Computed values

Q: What does DFT-LDA give for La2Bi in No. 139 (+0.75% (001) biaxial strain)?
A: The density of states within about 0.2 eV of the Fermi energy is 1.388 states/eV per atom.